First-principles data

Within DD-PBE0 on HSE06 geometries, Pb incorporated on the Si sublattice (PbSi) in α-quartz SiO2 (charge -1, spin 1/2, about C1 symmetry, nucleus: O with 1 Si at 1.59 Å and 1 Pb at 2.18 Å, 2.18 Å from the atom with the most spin) is found to have a Fermi contact hyperfine coupling a_iso of ¹⁷O of -128 MHz, a ¹⁷O anisotropic HFCC A_aniso (A∥ = A_iso + 2A_aniso) of -43.5 MHz, a ¹⁷O quadrupole coupling constant of 4.51 MHz and a Voronoi spin population of the atom of 0.253 electrons. Within HISS + one-dimensional multiphonon theory with HSE06 coupling, the Si-W pair (SiHf–WHf) in monoclinic HfO2 (spin-polarized, total moment 2 μB at charge state 0 and 1 μB at charge state -1, not the lowest-energy structure but a metastable one at charge state -1) (remark: near or past the s-wave limit, so it only shows fast capture; such values missed their lab check badly, and real capture can be far faster) is found to have a direct nonradiative multiphonon electron capture cross section at room temperature, initial charge state 0 of 8.7e-14 cm².